First-principles data

[DD-r2SCAN] InGaZnO4 (space group P2/m), Mg on Zn's site next to N on O's site, with its cations ordered, on the O site with 2 Ga + 2 Zn neighbours at a mean 2.03 Å, net spin 1 μB at charge 0 and 0 μB at charge -1 (remark: the pair isn't bound at some charges; such barriers missed their lab check, and real ones can be far lower): height of the crossing point above the initial-state minimum in the configuration coordinate diagram, electron capture at q = 0 = 0.00 eV, electron capture barrier from Marcus theory (initial charge state 0) = 0.00 eV, Marcus-theory energy barrier to hole capture, initial charge -1 = 0.44 eV
[HSE06] cubic Y2O3 (space group Ia-3), Bi on Y's site, on the Y site with 6 O neighbours at a mean 2.28 Å, net spin 0 μB at charge -2 and 1 μB at charge -3, in a metastable form at charge -3 (remark: one charge is never the lowest (negative U); one charge would lose its carrier to a band; from an extrapolated curve; such barriers missed their lab check, and real ones can be far lower): height of the crossing point above the initial-state minimum in the configuration coordinate diagram, electron capture at q = -2 = 0.37 eV, electron capture barrier from Marcus theory (initial charge state -2) = 0.37 eV
[HISS] β-Ga₂O₃ (space group C2/m, no. 12), Ca substituting for Ga paired with a Ga-site vacancy (Ca_Ga–V_Ga), 4-fold O-coordinated Ga site (mean distance 1.84 Å) and 6-fold O-coordinated Ga site (mean distance 2.00 Å), total magnetic moment 1 μB for q = +1 and 2 μB for q = 0 (remark: the same atoms are lower as another defect; the spin is unsure; may be a broken-symmetry spin state; the carrier's state changes on the way, so the curve is extrapolated; from an extrapolated curve; such barriers missed their lab check, and real ones can be far lower): height of the crossing point above the initial-state minimum in the configuration coordinate diagram, electron capture at q = +1 = 0.93 eV
[DD-r2SCAN] corundum (Al₂O₃), Ga substituting for Al paired with an O-site vacancy (Ga_Al–V_O), total magnetic moment 0 μB for q = +2 and 1 μB for q = +1, metastable configuration at q = +2 (remark: one charge is never the lowest (negative U); such barriers missed their lab check, and real ones can be far lower): classical barrier for hole capture at charge state +1 (configuration-coordinate diagram) = 1.12 eV, Marcus-theory energy barrier to hole capture, initial charge +1 = 1.00 eV
[r2SCAN] 3C-SiC (space group F-43m, no. 216), Ag substituting for Si (Ag_Si), M_tot = 2 μ_B at q = +1, M_tot = 3 μ_B at q = 0 (remark: the carrier changes its orbital on the way; such barriers missed their lab check, and real ones can be far lower): height of the crossing point above the initial-state minimum in the configuration coordinate diagram, electron capture at q = +1 = 2.22 eV, Marcus-theory energy barrier to hole capture, initial charge 0 = 0.00 eV
[DD-r2SCAN] zinc-blende GaAs (space group F-43m), N on As's site next to interstitial H, net spin 1 μB at charge 0 and 0 μB at charge -1, in a metastable form at charge -1 (remark: one charge would lose its carrier to a band; such barriers missed their lab check, and real ones can be far lower): height of the crossing point above the initial-state minimum in the configuration coordinate diagram, electron capture at q = 0 = 0.07 eV, electron capture barrier from Marcus theory (initial charge state 0) = 0.07 eV, Marcus-theory energy barrier to hole capture, initial charge -1 = 1.01 eV
[HISS] zincblende GaP (space group F-43m, no. 216), P-site vacancy (V_P), M_tot = 0 μ_B at q = +3, M_tot = 1 μ_B at q = +2 (remark: one charge is never the lowest (negative U); such barriers missed their lab check, and real ones can be far lower): classical barrier for hole capture at charge state +2 (configuration-coordinate diagram) = 0.00 eV, Marcus-theory energy barrier to hole capture, initial charge +2 = 0.00 eV
[r2SCAN] HfO₂ (space group Pca2₁, no. 29), N substituting for O (N_O), on O bonded to 3 Hf at 2.10 Å on average, magnetization 0 μB per cell at charge +1 and 1 μB per cell at charge 0 (remark: a lower electronic state was found; the carrier changes its orbital on the way; one vibration describes it poorly; from an extrapolated curve; such barriers missed their lab check, and real ones can be far lower): height of the crossing point above the initial-state minimum in the configuration coordinate diagram, electron capture at q = +1 = 0.00 eV